- stannite-type Cu$_2$HgSe$_4$Sn(112) surface: r2SCAN meta-GGA surface energy per unit area 0.38 J m⁻²
- B2O3 (P-6): r2SCANh calculated smallest direct band-gap energy E$_g$,dir 7.55 eV, theoretical density 1.70 g/cm³, energy above the convex hull of competing phases 41 meV atom⁻¹; vs measured: B2O3 (amorphous): density = 1.844 g/cm³ (291 to 298 K)
- orthorhombic HfTi$_2$N$_3$ (hafnium titanium nitride) (Pnma), (010) facet: r2SCAN meta-GGA electron work function 2.47 eV
- tetragonal Mn$_6$AlSi (manganese aluminum silicide) (P4/mmm), (110) facet: r2SCAN meta-GGA surface energy per unit area 2.07 J m⁻²
- La3Lu3MoSn2 (P-62m): r2SCAN meta-GGA net magnetization 0.00 μB per atom
- CuAg5In2 (P4/mmm), (113) surface: r2SCAN meta-GGA surface energy per unit area 0.80 J m⁻²
- cubic O$_{12}$Sb$_5$Sc$_3$ (I-43m): r2SCAN, with faces that a learned potential relaxed and DFT didn't energy of formation of a 5 nm nanocrystal based on surface slabs optimised with an ML potential instead of DFT -2.204 eV/atom
- rhombohedral As$_4$Ga$_4$SZn(11-20) surface (R3m): r2SCAN meta-GGA VBM depth below vacuum 5.28 eV
- Bi2O2(TeO3) (Aem2): r2SCAN+rVV10 theoretical density 7.97 g/cm³, energy above the convex hull of competing phases -14 meV atom⁻¹, atomization energy per atom 4.06 eV/atom; vs measured: density = 7.78 g/cm³ (smirnite, specific gravity)
- Co2WN3 (Imm2), (031) surface: r2SCAN meta-GGA surface energy per unit area 1.34 J m⁻²
- tetragonal ordered ZnTe$_{0.5}$Se$_{0.5}$ (I-42d): HSE06 hybrid DFT calculated electronic band gap 2.29 eV; vs measured: ZnTe0.5Se0.5 (alloy, F-43m): band gap = 2.12 eV
- rhombohedral TlYS$_2$ (thallium yttrium sulfide) (R-3m): HSE06+D3 E$_{form}$ -1.71 eV/atom
- cubic perovskite NbO$_3$Sr (Pm-3m), temperature: 1600: PET-MAD, by classical dynamics at 300 K linear CTE at room temperature (MD, universal potential) 10.2 ×10⁻⁶ K⁻¹
- monoclinic Ba-Rh-Bi compound BaRh$_2$Bi$_2$(100) surface (P2$_1$/m): r2SCAN+rVV10 electron work function 3.67 eV
- orthorhombic Co-Ni compound Co$_{13}$Ni$_3$(111) surface (Amm2): r2SCAN meta-GGA surface energy per unit area 2.53 J m⁻²
- monoclinic Ge$_3$O$_8$Ti (P2$_1$/c): HSE06 hybrid DFT calculated electronic band gap 3.61 eV